Simulation summary

Calculations on magnesium germanium arsenide (MgGeAs₂) (space group I4̄2d) (at p = 0.5 GPa) with r²SCAN yield a computed E_gap of 1.27 eV.

With TM, we obtain for TiPt2Al4 (space group R-3m) (remark: doubtful: it includes the strain energy of another functional's geometry) a formation energy from the elements of -0.78 eV per atom.

Calculations on KCsSb₃ (space group Fmmm) with PET-MAD-S 1.6 (machine-learned potential) yield a bulk modulus B_0 of 11 GPa.

Calculations on C₆H₈As₂ (space group P2₁/c) with LDA (remark: doubtful: it includes the strain energy of another functional's geometry) yield a formation energy from the elements of 0.08 eV per atom.